Calculations on a (100) slab of tetragonal Pt4Cu intermetallic (I4/m, tetragonal) (9.1 Å slab) with HSE06 (remark: doubtful: it includes the strain energy of another functional's geometry) yield a surface energy of 2.30 J/m².
With LC-ωPBE, we obtain for the point defect Ga_Mn in trigonal CaMn2Bi2 intermetallic (P-3m1, trigonal) (on 1 of 12 sublattice sites) (remark: doubtful) a calculated widest gap near the Fermi level of 3.660 eV and a calculated gap between filled and empty levels of 3.660 eV.
Calculations on tetragonal hafnium nickel germanide (Hf4NiGe) (I422, tetragonal) with r2SCAN yield a volume of 18.5 Å³ per atom.
With LDA, we obtain for a (100) slab of tetragonal Ba2Bi intermetallic (I4/mmm, tetragonal) (10.4 Å slab) a calculated band gap of 0.00 eV.
Calculations on the (010) surface of RbH2OF (Pnma) (6.2 Å film) with BLYP yield an ionization potential of 6.28 eV.
Calculations on an isolated sheet of triclinic I2 Nb1 S1 Se1 (P-1, triclinic) (1 monolayer) with rVV10 yield an energy of formation of -0.74 eV per atom.
Calculations on the (110) C54 TiGe2 surface (4.3 Å slab) with r2SCAN yield a calculated band gap of 0.00 eV. When bulk TiGe2 (Fddd) is measured, the band gap is 0 eV (metallic, no gap).
With optPBE-vdW, we obtain for the neutral point defect V_Ba (site 3 of 4) in orthorhombic Ba4Au3Al intermetallic (Pmm2, orthorhombic) (supercell size: 32 atoms, reference: pure elements) (remark: doubtful: it includes the strain energy of another functional's geometry) a defect formation energy of 1.65 eV.
With LDA, we obtain for In substituting for Si in Sc6SiS5 (C2/m) (1 in 4) a density of states within about 0.4 eV of the Fermi level of 0.455 states/eV per atom.
With HSE06, we obtain for a (001) slab of monoclinic strontium tin sulfide (SrSnS2) (P2_1/m, monoclinic) (11.8 Å slab) a calculated band gap of 0.90 eV.
Calculations on a (110) slab of cubic LaPt intermetallic (Fm-3m, cubic) (4.2 Å slab) with PBEsol yield a work function of 3.32 eV.
Calculations on orthorhombic NbRhPt3 intermetallic (Cmcm, orthorhombic) with PET-OMat-S (machine-learned potential) yield a bulk modulus of 243 GPa.
With HSE06+D3, we obtain for monoclinic Sb5 Sc1 Se3 Te6 (Cm, monoclinic) a lattice constant a of 21.65 Å, a lattice constant b of 4.134 Å, a lattice constant c of 11.20 Å, a density of 6.066 g/cm³, a mean distance to the nearest neighbour of 2.870 Å and a β of the conventional cell of 115.3 °.
Calculations on the point defect P_Sb (site 6 of 8) in monoclinic ordered In0.75Al0.25Sb (Cm, monoclinic) (on 1 of 16 sublattice sites) with HSE06 (remark: doubtful: it includes the strain energy of another functional's geometry) yield a substitution energy of 0.04 eV.
With r2SCAN, we obtain for Sr4Pt2Cd6Al5Ga3 (Fmm2) a density of 6.380 g/cm³, a mean distance to the nearest neighbour of 2.799 Å, a lattice constant a of 9.028 Å, a lattice constant b of 9.068 Å, a lattice constant c of 22.37 Å and a mean distance from Ga to its 4 nearest neighbours of 2.742 Å.
With r2SCAN, we obtain for a (100) slab of tetragonal niobium ruthenium silicide (Nb2RuSi2) (P4/mbm, tetragonal) (9.1 Å slab) a surface energy of 2.71 J/m².
Calculations on the neutral point defect V_Te (next to 3 Cd and 1 Pb) in orthorhombic lead cadmium telluride (PbCd2Te3) (Pmn2_1, orthorhombic) (24 atoms/cell) with HSE06 yield a calculated widest gap near the Fermi level of 1.258 eV and a calculated gap between filled and empty levels of 1.258 eV.
Calculations on the point defect In_Ga (site 8 of 8) in triclinic ordered GaAs0.5Sb0.5 (P1, triclinic) (on 1 of 16 sublattice sites) with r2SCAN yield a substitution energy of 0.23 eV.
With LDA, we obtain for a (11-20) slab of rhombohedral scandium indium selenide (ScInSe2) (R-3m, rhombohedral) (9.6 Å slab) an ionization potential of 4.34 eV.
Calculations on Sn substituting for Ge in MnIrCoGe (F-43m) (25% Sn) with LDA yield a density of states within about 0.4 eV of the Fermi level of 0.526 states/eV per atom, a spin polarisation near the Fermi level of 12.55 %, a net spin moment of the cell of 19.98 μB and a largest spin moment on one atom of 3.248 μB.
Calculations on the (100) tetragonal Ca1 Fe2 P1 Si1 surface (I4mm, tetragonal) (7.7 Å slab) with HSE06 (remark: doubtful: it includes the strain energy of another functional's geometry) yield a surface energy of 0.31 J/m².
Calculations on the point defect Ag_Rh in tetragonal Hf3FeRh2 intermetallic (P4/mmm, tetragonal) (on 1 of 8 sublattice sites) with r2SCAN (remark: doubtful) yield a net spin moment of the cell of 3.621 μB.
With r2SCAN, we obtain for tetragonal titanium palladium nickel germanide (TiPdNi2Ge2) (P4mm, tetragonal) a density of states within about 0.4 eV of the Fermi level of 0.696 states/eV per atom, a spin polarisation near the Fermi level of -14.33 % and a largest spin moment on one atom of 0.487 μB.
With PBEsol, we obtain for monoclinic potassium plutonium chloride (K2PuCl6) (C2/m, monoclinic) a net moment of 0.44 μB per atom.
Calculations on a neutral La vacancy in LaHfGe3 (P63/mmc) (30-atom cell) with r2SCAN yield a mean outward shift of the defect site's first shell of neighbours of -0.071 Å and a largest shift of a host atom of 0.105 Å.
Calculations on the (100) tetragonal ordered Sr0.5Ca0.5NbO3 surface (I-42m, tetragonal) (11.2 Å slab) with HSE12s (remark: doubtful: it includes the strain energy of another functional's geometry) yield a surface energy of 1.35 J/m².
With r2SCAN, we obtain for the neutral point defect V_Ru in hexagonal Zr2RuGa3 intermetallic (P6_3/mmc, hexagonal) (supercell size: 36 atoms, reference: pure elements) a defect formation energy of 2.51 eV.
Calculations on tetragonal hafnium nitride (Hf5N4) (I4/m, tetragonal) with r2SCAN yield a volume of 12.8 Å³ per atom.
Calculations on the point defect Ti_Sr in scheelite-type SrMoO4 (on 1 of 8 sublattice sites) with PBEsol (remark: doubtful: differences from other cells or methods may come from unequal k-meshes, smearings or other settings) yield a largest spin moment on one atom of 0.907 μB.
Calculations on tetragonal HfNi2Cu intermetallic (I4/mmm, tetragonal) with PET-OMat-S (machine-learned potential) (remark: without LO-TO splitting) yield a top optical phonon of 212 cm⁻¹.
Calculations on the point defect Be_Ge (site 2 of 2) in α-Ge3N4 (on 1 of 12 sublattice sites) with r2SCAN yield a substitution energy of 1.54 eV.
With TM, we obtain for the neutral point defect B_Mn in hexagonal tantalum manganese boride (TaMnB4) (P6/mmm, hexagonal) (48 atoms/cell) (remark: doubtful) a net spin moment of the cell of 1.517 μB.